First-principles data

Q: What does r2SCAN with HSE06's shift give for non-crystalline Ge0.28As0.06Te0.2Se0.46 (remark: a learned potential made the glass; this method failed a lab check: Tauc gap, between like materials)?
A: The calculated Tauc gap is 1.03 eV.

Task: estimate the r²SCAN result for amorphous Ca68Zr20Cu12 (remark: a learned potential made the glass).
Answer: ρ 2.522 g/cm³, mean coordination number (MCN) 12.1, bond length (mean) 3.628 Å and formation energy per atom (E_form) 0.114 eV/atom